First-principles data

We ran PW6B95-D3(BJ)//ωB97X-D3(BJ) on the reactant complex of the gas-phase abstraction Al(N(CH3)2)3 + O → Al(CH3NCH2)(N(CH3)2)2 + OH (triplet) (remark: not checked against measurements) and found that its enthalpy at 298 K relative to the separated reactants is -232.8 kJ/mol.
When the pre-abstraction complex for Zn(C2H5)2 + O → Zn(CH3CH)(C2H5) + OH (gas phase) (triplet multiplicity) is calculated with PW6B95-D3(BJ)//ωB97X-D3(BJ) (remark: not checked against measurements), the enthalpy at 298 K relative to the separated reactants is -121.1 kJ/mol.
We ran ωB97M-V//ωB97X-D3(BJ) on a reaction intermediate of TaCl5 + In(CH3)3 → Ta(CH3)Cl4 + In(CH3)2Cl (ligand exchange, gas phase) (singlet, containing both reactant and product bonds, off the reaction pathway) (remark: not checked against measurements) and found that its enthalpy at 298 K relative to the separated reactants is -70.1 kJ/mol.
We ran PBE0-D3(BJ)//ωB97X-D3(BJ) on the reactant complex of the gas-phase protolysis Nb(OH)3F2 + H2O → Nb(OH)4F + HF (singlet) (remark: not checked against measurements) and found that its enthalpy at 298 K relative to the separated reactants is -46.7 kJ/mol.
When the reactant complex of the gas-phase ligand exchange Ir(cod)Cp + AlH3 → IrH(cod) + AlH2Cp (singlet; cod: 1,5-cyclooctadiene) is calculated with ωB97M-V//ωB97X-D3(BJ) (remark: not checked against measurements), the enthalpy at 298 K relative to the separated reactants is -66.0 kJ/mol.
When the pre-reaction adduct of Si(OCH3)3(CH2CH2CH3) with the NHSiH2NHSiH2 ring en route to Si(OCH3)2(CH2CH2CH3)(NHSiH2NHSiH2OCH3) in the gas phase (singlet; second reactant: a molecular model of a silazane ring of two Si; surface modeled: silicon nitride) is calculated with PW6B95-D3(BJ)//ωB97X-D3(BJ) (remark: not checked against measurements; a structure keeps a stray imaginary mode), the enthalpy at 298 K relative to the separated reactants is -29.0 kJ/mol.
We ran PW6B95-D3(BJ)//ωB97X-D3(BJ) on the product complex of the gas-phase ligand exchange Nb((CH3)3CN)(N(CH3)2)3 + SiH2I2 → Nb((CH3)3CN)(N(CH3)2)2I + SiH2IN(CH3)2 (multiplicity: singlet) (remark: not checked against measurements) and found that its enthalpy at 298 K relative to the separated reactants is -162.1 kJ/mol.
We ran PW6B95-D3(BJ)//ωB97X-D3(BJ) on an intermediate of the gas-phase reaction Hf(CH3)2Cp2 + HOSiH2OSiH2OH → Hf(OSiH2OSiH2OH)(CH3)2Cp + CpH (singlet, whose only reacting bonds are the old H-O and the new H-C; path: direct proton transfer from the second OH; second reactant: a molecular model of a pair of neighbouring silanols; surface modeled: silica) (remark: not checked against measurements) and found that its enthalpy at 298 K relative to the separated reactants is -32.6 kJ/mol.
When the exit-channel complex of the gas-phase Si(OCH3)4 + F → Si(OCH2)(OCH3)3 + HF abstraction (in the doublet electronic state) is calculated with r2SCAN-D4//ωB97X-D3(BJ) (remark: not checked against measurements), the enthalpy at 298 K relative to the separated reactants is -207.3 kJ/mol.
When the pre-reactive complex for gas-phase ligand exchange between Rh(CH3)F5 and Al(CH3)3 to form Rh(CH3)2F4 and Al(CH3)2F (quartet electronic state) is calculated with PBE0-D3(BJ)//ωB97X-D3(BJ) (remark: not checked against measurements; a species has a lower, rearranged form; a species is a high-lying quartet, not what would really form), the enthalpy at 298 K relative to the separated reactants is -376.1 kJ/mol.
When the reactant complex of the gas-phase protolysis Sc(N(CH3)2)3 + CH3OH → Sc(N(CH3)2)2(CH3O) + HN(CH3)2 (singlet) is calculated with r2SCAN-D4//ωB97X-D3(BJ) (remark: not checked against measurements), the enthalpy at 298 K relative to the separated reactants is -93.5 kJ/mol.
When the reactant complex of the gas-phase ligand exchange Ta((CH3)3CN)(N(CH3)2)3 + SiH2Cl2 → TaH((CH3)3CN)(N(CH3)2)2 + SiHCl2N(CH3)2 (multiplicity: singlet) is calculated with r2SCAN-D4//ωB97X-D3(BJ) (remark: not checked against measurements), the enthalpy at 298 K relative to the separated reactants is -32.7 kJ/mol.